DFT (r2SCAN) predicts that 2H-CuAlO2 in P63/mmc (temperature: 300, carriers: electrons, doping: 19) has a ratio of the best axis's peak power factor with electrons at 300 K by AMSET to the worst axis's at that doping of 2.9, a peak figure of merit with electrons at 300 K for an assumed lattice of 0.15, an electrons' deformation potential of 7.0 eV, an electronic permittivity, as AMSET was given it of 5.3, a static permittivity, as AMSET was given it of 9.0 and a polar phonon's effective energy of 81 meV. DFT (r2SCAN) predicts that Si2O3Cl2 in R-3 (temperature: 300, carriers: electrons, doping: 19) has a ratio of the best axis's peak power factor with electrons at 300 K by AMSET to the worst axis's at that doping of 1.2, a peak figure of merit with electrons at 300 K for an assumed lattice of 0.08, an electrons' deformation potential of 0.8 eV and an electronic permittivity, as AMSET was given it of 2.3.